{"compound": "PtAl3", "space_group": "Cmcm", "method": "DFT (r2SCAN)", "density of states within about 0.4 eV of the Fermi level [states/eV per atom]": 0.254}
{"compound": "Zr3Ir2NiZnAl2", "space_group": "Cm", "system": "Ti_Zr (site 1 of 2), sublattice concentration 1/9", "method": "MS-B86bl", "density of states within about 0.4 eV of the Fermi level [states/eV per atom]": 0.567}
{"compound": "Rh5NiS8", "space_group": "I-4m2", "system": "neutral V_Rh (4-fold site), cell size N_atoms = 28", "method": "MS-PBEl", "density of states within about 0.4 eV of the Fermi level [states/eV per atom]": 0.635}
{"compound": "L12 Fe3Pt", "system": "Cd_Pt, sublattice concentration 1/8", "method": "DFT-PBEsol", "density of states within about 0.4 eV of the Fermi level [states/eV per atom]": 1.204, "spin polarisation near the Fermi level [%]": -28.56, "net spin moment of the cell [μB]": 63.75, "largest spin moment on one atom [μB]": 2.630}
{"compound": "Ag2Pt3Cu3", "space_group": "R-3m", "method": "BEEF-vdW", "density of states within about 0.4 eV of the Fermi level [states/eV per atom]": 0.454, "energy of mixing from Pt5Cu3 and Ag5Cu3 in the R-3m structure [meV/atom]": 17.82}
{"compound": "Rh4ZnGe2", "space_group": "P4/mmm", "system": "neutral V_Zn, cell size N_atoms = 28", "method": "DFT (r2SCAN)", "density of states within about 0.4 eV of the Fermi level [states/eV per atom]": 0.427}
{"compound": "La3Al4Si6", "space_group": "P-3m1", "system": "Ba_La (6-fold site), sublattice concentration 1/12", "method": "hybrid DFT (HSE06)", "density of states within about 0.4 eV of the Fermi level [states/eV per atom]": 0.273}
{"compound": "Ti2WMoTe8", "space_group": "P-6m2", "system": "neutral Te-on-W antisite, 48-atom cell", "method": "hybrid DFT (HSE06)", "density of states within about 0.4 eV of the Fermi level [states/eV per atom]": 0.249}
{"compound": "Y2RhSi3", "space_group": "P63/mmc", "system": "Hf_Y (next to 12 Si), sublattice concentration 1/8", "method": "OFR2", "density of states within about 0.4 eV of the Fermi level [states/eV per atom]": 0.299}
{"compound": "γ-MoC", "space_group": "P-6m2", "method": "SCAN+rVV10", "density of states within about 0.4 eV of the Fermi level [states/eV per atom]": 0.213}
{"compound": "MnAu2Al", "space_group": "P63/mmc", "method": "DFT-PBEsol", "density of states within about 0.4 eV of the Fermi level [states/eV per atom]": 0.364, "spin polarisation near the Fermi level [%]": -25.81, "largest spin moment on one atom [μB]": 4.078}
{"compound": "WB (tungsten monoboride)", "space_group": "C2/c", "method": "SOGGA", "density of states within about 0.4 eV of the Fermi level [states/eV per atom]": 0.378}
{"compound": "Zr2Ag3", "space_group": "I4/mmm", "system": "Sc_Zr, sublattice concentration 1/10", "method": "DFT (r2SCAN)", "density of states within about 0.4 eV of the Fermi level [states/eV per atom]": 0.451}
{"compound": "LaLiIn5", "space_group": "P4/mmm", "method": "hybrid DFT (HSE06)", "density of states within about 0.4 eV of the Fermi level [states/eV per atom]": 0.355}
{"compound": "ZrCoGe", "space_group": "Pnma", "method": "r2SCAN+rVV10", "density of states within about 0.4 eV of the Fermi level [states/eV per atom]": 0.665}
{"compound": "Sr3MnSnO7", "space_group": "I4mm", "method": "DFT (r2SCAN)", "remark": "not the ground state", "density of states within about 0.4 eV of the Fermi level [states/eV per atom]": 0.288, "spin polarisation near the Fermi level [%]": 16.65, "largest spin moment on one atom [μB]": 2.614}
{"compound": "TaWMo4Al2", "space_group": "R-3m", "method": "hybrid DFT (HSE06)", "density of states within about 0.4 eV of the Fermi level [states/eV per atom]": 0.776}
{"compound": "Ti5Co4Pd", "space_group": "P4/mmm", "system": "Zn_Co (13-fold site), sublattice concentration 1/16", "method": "DFT (r2SCAN)", "remark": "doubtful: the cell isn't fully relaxed", "density of states within about 0.4 eV of the Fermi level [states/eV per atom]": 0.788, "spin polarisation near the Fermi level [%]": 38.84, "net spin moment of the cell [μB]": 13, "largest spin moment on one atom [μB]": 1.477}
{"compound": "V3N2", "space_group": "R-3c", "system": "neutral Vac_N, cell size N_atoms = 40", "method": "DFT-PBEsol", "density of states within about 0.4 eV of the Fermi level [states/eV per atom]": 0.677}
{"compound": "Zr2TiCN2", "space_group": "P3m1", "system": "Mo_Zr (next to 3 C and 3 N), 12.5% Mo doping", "method": "MGGAC", "density of states within about 0.4 eV of the Fermi level [states/eV per atom]": 0.306}
{"compound": "HfTi2In", "space_group": "P4/mmm", "system": "Pb_In, sublattice concentration 1/8", "method": "DFT (r2SCAN)", "density of states within about 0.4 eV of the Fermi level [states/eV per atom]": 1.133}
{"compound": "V3Fe", "space_group": "Pm-3n", "system": "Zn_Fe, sublattice concentration 1/8", "method": "vdW-DF3-opt1", "density of states within about 0.4 eV of the Fermi level [states/eV per atom]": 0.900}
{"compound": "NbRu2Al", "space_group": "Fm-3m", "method": "AM05", "density of states within about 0.4 eV of the Fermi level [states/eV per atom]": 0.131}
{"compound": "CrPt2Pd", "space_group": "P4/mmm", "system": "Co substituting for Cr, 1 in 8", "method": "HSE12s", "density of states within about 0.4 eV of the Fermi level [states/eV per atom]": 0.606, "spin polarisation near the Fermi level [%]": -0.90, "net spin moment of the cell [μB]": 31.54, "largest spin moment on one atom [μB]": 3.654}
{"compound": "Sr2Ir3AgSn4", "space_group": "P-4m2", "system": "Cu_Ag, sublattice concentration 1/4", "method": "BEEF-vdW", "density of states within about 0.4 eV of the Fermi level [states/eV per atom]": 0.607}
{"compound": "Au2Cu3InSn6", "space_group": "Cm", "system": "neutral Sn vacancy (next to 2 Au, 3 Cu, 1 In and 3 Sn), 36-atom cell", "method": "HSEsol", "density of states within about 0.4 eV of the Fermi level [states/eV per atom]": 0.324}
{"compound": "Ru3Ni", "space_group": "P-6m2", "system": "Cu_Ni, sublattice concentration 1/9", "method": "hybrid DFT (HSE06)", "density of states within about 0.4 eV of the Fermi level [states/eV per atom]": 0.651}
{"compound": "CrIr3", "space_group": "Pm-3m", "system": "Nb_Ir, 16.7% Nb doping", "method": "PBEsol+SOC", "density of states within about 0.4 eV of the Fermi level [states/eV per atom]": 0.873, "net spin moment of the cell [μB]": 1.917, "largest spin moment on one atom [μB]": 1.272, "largest orbital moment on one atom, in size [μB]": 0.039}
{"compound": "AgCuTl2Cl6", "space_group": "I4/mmm", "system": "Ge_Tl, sublattice concentration 1/8", "method": "HSE12s", "density of states within about 0.4 eV of the Fermi level [states/eV per atom]": 0.197}
{"compound": "La2CoIr5Rh4", "space_group": "Immm", "method": "DFT-PBEsol", "density of states within about 0.4 eV of the Fermi level [states/eV per atom]": 1.316, "spin polarisation near the Fermi level [%]": -11.76, "largest spin moment on one atom [μB]": 1.124}
{"compound": "YScInAl", "space_group": "F-43m", "method": "hybrid DFT (HSE06)", "density of states within about 0.4 eV of the Fermi level [states/eV per atom]": 0.402}
{"compound": "Cu2Ag3", "space_group": "C2/m", "method": "DFT-PBEsol", "remark": "doubtful: the k-mesh, or the interpolation on it, may be too coarse", "density of states within about 0.4 eV of the Fermi level [states/eV per atom]": 0.278}